## the gas-phase dissociation RhCp(C2Me2)(CO) → Rh(C2Me2)(CO) + Cp, C2Me2: 2-butyne
B2GP-PLYP-D3(BJ)//ωB97X-D3(BJ) results
remark: not checked against measurements
0 K bond dissociation energy: 3.77 eV

## gas-phase dissociation BH2(OtBu) → BH2 + OtBu
PBE0-D3(BJ)//ωB97X-D3(BJ) results
remark: not checked against measurements
0 K bond dissociation energy: 5.83 eV